Computed values

| compound | symmetry | system | theory | remark | result |
|---|---|---|---|---|---|
| Ge₃Sn₈C | P3m1, No. 156 | (0001)-plane biaxial strain: -3% | GFN1-xTB (tight binding) | - | strain-induced change in total energy 10.65 meV/atom; mean biaxial stress (tension positive) -1.172 GPa |
| CdHfO3 | R-3 | - | GW (G₀W₀@r2SCAN) | - | computed bandgap 4.57 eV |
| Sc₂In₂BN₅ | R3m, No. 160 | - | TASK | - | computed Eg (direct) 2.237 eV |
| MgCdZnSe₃ | Imm2, No. 44 | - | HLE17 | - | CBM effective mass 0.19 m0 |
| Rh3Ir5 | I-4m2 | on the lattice of Rh3Pt5 | BEEF-vdW | - | density of states N(E) averaged over approximately EF ± 0.2 eV 1.274 states/eV per atom |
| Zn2TiO4 | P4322 | +1.5% biaxial strain in the (001) plane, other dimensions held | DFT-PBEsol | - | CBM effective mass 1.43 m0 |
| KNaSe | P4/nmm, No. 129 | - | PBEsol+SOC | - | computed Eg (direct) 1.887 eV |
| Mn₆FeInO₂ | Fm3̄m, No. 225 | (001)-plane biaxial strain: -2.4% | DFT-r2SCAN | - | average volume per atom 13.4 Å3/atom |
| Pd₄Zn₃Ag₂ | Immm, No. 71 | - | DFT-PBEsol | - | density of states N(E) averaged over approximately EF ± 0.2 eV 0.286 states/eV per atom |
| C₄H₁₂I₄N₂ | P1̄, No. 2 | at 3 GPa | HSE06+D3 | doubtful | CBM effective mass 1.17 m0 |
| Hg₂Cd₃S₄Te | R3m, No. 160 | (101̄0)-plane biaxial strain: +1.5% | DFT-r2SCAN | - | strain component in the direction normal to (101̄0) -1.731 % |
| Ag₃P₁₁ | Cm, No. 8 | at 4.5 GPa | vdW-DF3-opt1 | - | computed bandgap 0.71 eV |
| Mg₂Sn₂PAs₃ | Pm, No. 6 | - | PBEsol+D3(BJ) | doubtful: it includes the strain energy of another functional's geometry | relative energy vs. C2 ordering 32.92 meV/atom |
| AgC2N3 | Cmcm | -1% uniaxial strain along [001] | DFT-r2SCAN | - | strain-induced change in total energy 0.163 meV/atom; axial stress under uniaxial loading (tensile positive) -0.337 GPa |
| Li₂WF₆ | P312, No. 149 | - | PBEsol+SOC | - | density of states N(E) averaged over approximately EF ± 0.2 eV 0.994 states/eV per atom |
| Ba4Hf3TiO11 | P4mm | - | DFT-PBEsol | - | formation enthalpy -3.22 eV per atom |